{"formula": "manganese iron titanium oxide (MnFeTi2O6)", "sg": "R3", "case": "under 4.5 GPa", "xc": "HSE06", "net magnetic moment μ [μB/atom]": 0.10}